Simulation summary

r²SCAN gives the (001) surface of Sn3GeO8 (Immm) a valence band maximum below the vacuum level of 7.75 eV.
r²SCAN+rVV10 gives a (01-18) slab of epsilon-Hf3N2 an E_vac − E_F of 2.85 eV.
GGA-PBEsol gives a (1 1 0) slab of AlAg2Pd2 (I4/mmm, #139) a surface energy σ of 1.43 J/m².
GGA-PBEsol predicts that AlNb4C2 (P63/mmc, #194) has a shear modulus of 111 GPa and an elastic modulus of 282 GPa.
GGA-PBEsol gives Ta3ZrN6 (P21/m, #11) a mass per unit volume of 11.05 g/cm^3, a formation energy with respect to competing phases of 1 meV/atom and a Fermi-level density of states of 0.19 per eV per atom.
r²SCAN predicts that Be2MgTe3 (Cc, #9) has a B_0 of 50 GPa.
r²SCAN predicts that Sn16Be15BP32 (P-4, #81) has a mass per unit volume of 3.99 g/cm^3, a formation energy with respect to competing phases of 32 meV/atom, an E_coh per atom of 3.75 eV atom⁻¹ and a Fermi-level density of states of 0.09 per eV per atom.
r²SCAN predicts that IrGaSrO6 (P312, #149) (remark: the magnetic order is undecided) has a net magnetization of 0.00 μB/atom.
BEEF-vdW, on RPBE's structures predicts that a (0 0 1) slab of InVTi2 (P4/mmm, #123) has a ΔE_ads of H* (DFT, BEEF-vdW) of -0.82 eV.
r²SCAN+rVV10 gives a (1 1 0) slab of C6H8N4S (C2/c, #15) a surface energy σ of 0.15 J/m².
optB88-vdW gives Ca2TlCl5 (P21/c, #14) a volume of 25.1 Å³/atom.
r²SCAN+rVV10 predicts that Sb4SiSe8 (F-43m, #216) has a calculated band gap of 0.74 eV.
r²SCAN+rVV10 gives Cr2PtO8 (P-3, #147) a B_0 of 32 GPa.
r²SCAN+rVV10 predicts that the (010) surface of Pb24O23Te (Amm2) has a surface energy σ of 0.72 J/m².
r²SCAN+rVV10 gives Ag16Hg8Sn7VSe8S24 (Cm) a B_0 of 50 GPa.
HSE gives ScSCl (Pmmn, #59) a calculated band gap of 3.02 eV.